When SiCl4 adsorbed on Co/Si-terminated CoSi(100) precovered with 2.6 acac per nm² (1.56 nm² cell, acac: acetylacetonate) is calculated with rev-vdW-DF2 (remark: this method missed its lab check on clean surfaces), the E_ads (negative if bound) is -0.43 eV.
We ran GGA-PBEsol on perovskite RbNbO3 (stress-free, space group Amm2, pseudocubic axes a ≤ b ≤ c) (remark: not checked against measurements; the perovskite cell is probably only metastable; the soft mode is very sensitive to the pseudopotentials; the cell is polar, so this may be a frozen ferroelectric's response; one mode may be slightly unstable) and found that its ionic polarization calculated from formal charges is 30.5 μC/cm2.
We ran HSE06 on r²SCAN geometries on an O atom (bonded to 1 In and 2 Zn; 3.80 Å from the defect) at an O vacancy holding one H (charge -1; as H on metal; the missing O was bonded to 4 In; nearest metals In at 1.9 Å, In at 2.0 Å, In at 2.3 Å, In at 2.9 Å and Zn at 3.7 Å) in amorphous In-Zn mixed oxide with a molar In-to-Zn ratio of 5:1 (remark: such values missed their lab check; a learned potential made the glass; it may ionize in a larger cell; metals trap two of the electrons, and in HSE06 such forms are almost never as stable as charge +1; the sign means little, as η is near 1) and found that its nuclear quadrupole coupling constant C_Q of ¹⁷O is -3.55 MHz.
We ran PBEsol on rescaled r²SCAN geometries on interstitial C in RuO2 in P42/mnm (most stable site, C taken from diamond) (remark: not checked against measurements; run without spin, though r2SCAN would give the crystal moments) and found that its solution energy without ZPE correction is 3.01 eV.
We ran rev-vdW-DF2 on the surface reaction CF3C(O)CC(CF3)O_ads → CC(CF3)O_ads + CF3CO_ads over Ir(100) and found that its breaking C–C bond length in the transition state is 2.11 Å, its modulus of the imaginary harmonic frequency of the transition structure on a rigid slab is 428 cm^-1, its Bader charge on the adsorbate in the transition state (net) is -1.26 e and its ZPE correction to the forward barrier is -0.07 eV.
When an interfacial N dangling bond backed by three Ga, with H added, in Si3N4 on the polar faces of GaN (depth 1.0 Å in the GaN, N-polar (000-1) face against Si3N4, interface 2) is calculated with HISS (remark: one site in one model; the defect moves or rebonds away from this site; its rebonding leaves an atom further out short of a bond; a lower structure may be missing; a form with H as a separate proton is probably lower; not checked against measurements), the H BE w.r.t. isolated atom (Fermi level at GaN VB maximum, positive = bound) is 2.31 eV.
We ran G₀W₀@r²SCAN + r²SCAN relaxation energies on the Be_Y defect in YAl3N4 in No. 8 (ordered alloy) (remark: a charge may not be stable; the host's gap may be too narrow; not converged with the cell's size; not checked against measurements) and found that its transition level ε(0/+) measured from the VBM is 1.69 eV and its transition level ε(−/0) measured from the VBM is 1.48 eV.
We ran HSE06-D3(BJ)//r²SCAN+rVV10 on the ligand transfer F* + SiCl4 → Cl* + SiFCl3, which hands Cl to a top Ga atom (originally bonded to 5 F) on amorphous GaF3 model (simulation cell with a 1.39 nm² cross-section parallel to the surface) (remark: r2SCAN+rVV10 missed its lab check on barriers; one site of one small amorphous model) and found that its activation barrier relative to the adsorbed state is 0.53 eV, its E_TS − E_separated reactants is -0.05 eV, its energy barrier of the back reaction from the adsorbed products is 1.31 eV and its effective barrier including desorption, defined as the largest rise from any state to a later state is 0.53 eV.
When interstitial H near the interface of amorphous Al2O3 on monolayer MoS2 (0.1 Å into the monolayer MoS2 from interface 2, bonded to 1 O at charge +1, bonded to 1 Al at charge -1) is calculated with TASK (remark: one site in one model; shallow levels aren't counted; includes a wider rearrangement of the stack; its depth differs with its charge), the most stable charge state from VBM to CBM of ML MoS2 is 1 e.
When an O atom (neighbours Ga at 1.81 Å (which has 4 O), Ga at 1.84 Å (4 O), Ga at 2.03 Å (5 O)) in Ga2O3 with an amorphous structure (undefected host, quenched structure no. 7, broadening width 1 eV, energies corrected to reproduce the experimental peak in ZnO) is calculated with r²SCAN with a full core hole (remark: not checked against measurements; a learned potential made the glass), the O K-edge XAS peak cross-section (1st of 3 peaks) is 1.01 Mb, the peak absorption cross section at the oxygen K edge (2nd peak out of 3) is 0.79 Mb and the O K-edge absorption cross section at the 3rd of 3 peaks is 0.70 Mb.
We ran PBEsol ΔSCF on r²SCAN+rVV10 geometries on a Si atom (in F2Si; bonded to 2 F, and to 2 O of the surface) of the adsorbed product of the step O-H* + O-SiF3* → (O)2SiF2* + HF (earlier: SiF4 binds at O-H and loses F as HF) on amorphous SiO2 with 4.1 OH groups/nm² (adsorption density 0.69 nm⁻²) (remark: its lab check passed, but had no case like this; one small patch, and a learned potential made the glass; the surface is metastable, as it has a lower form; the product may have lower forms) and found that its Si 2p3/2 core-level binding energy (CLBE, from the surface's pre-adsorption vacuum level, aligned to one measured peak) is 109.79 eV and its Si 2p3/2 binding energy shift relative to the substrate peak is 1.20 eV.
We ran transition-state theory on r²SCAN+rVV10 on a single H adatom on monolayer 1T-PtSe2 (remark: this method missed its lab check on barriers; the prefactor is assumed, and may be tenfold off) and found that its adatom hop rate per path along the easy diffusion direction at 25 °C is 3300 s⁻¹, its adatom hop rate per path along the easy diffusion direction at 100 °C is 300000 s⁻¹, its adatom hop rate per path along the easy diffusion direction at 250 °C is 5.6e+07 s⁻¹ and its adatom hop rate per path along the easy diffusion direction at 400 °C is 1.1e+09 s⁻¹.
When Re on Si's site in alpha-Si3N4 in P31c (on the 6c site with 4 N neighbours at a mean 1.74 Å) is calculated with r²SCAN (remark: the spin is unsure), the N_unpaired (q = -4) is 1.
We ran r²SCAN+rVV10 on a C atom (bonded to 3 H and Si; one of 2 alike) of intact adsorbed SiMe2Cl2 on Rh(111) (clean surface) (adsorption density 1.01 nm⁻²) (remark: at best metastable, as a reacted form is lower) and found that its shortest C–H bond length is 1.09 Å, its largest bond length d(C–H) is 1.10 Å, its bonded C–Si distance is 1.84 Å and its vertical offset Δz from the highest non-H atom of the pre-adsorption surface is 3.5 Å.
When the gas-phase protolysis WHCp2I + HI → WCp2I2 + H2 is calculated with ωB97X-D3(BJ), the S(products) − S(reactants) at 298 K and 1 bar is -37.1 J/(mol K) and the zero-point energy correction to the reaction enthalpy is -5.9 kJ mol⁻¹.
When the Sn_Hf-Ti_Hf complex in monoclinic hafnium(IV) oxide in No. 14 (charge +1, spin 1/2, about C1 symmetry, nucleus: Ti with 7 O at 1.89 to 2.24 Å, part of the defect, 2.06 Å from the atom with the most spin) is calculated with DD-PBE0 on HSE06 geometries (remark: not checked against measurements), the ⁴⁷Ti quadrupolar coupling constant is 10.2 MHz.